Compound, Case, Method, Remark, Charge-state transition level (+/-) under the CBM [eV]
F on O's site in amorphous InGaZnO4 (cooled at 270 K/ps), "at an O site originally bonded to Ga at 1.82 Å, In at 2.14 Å, In at 2.32 Å", r2SCAN meta-GGA, a learned potential made the glass; not checked against measurements; one site in one model; in a larger cell the conduction band may take its electrons, -0.99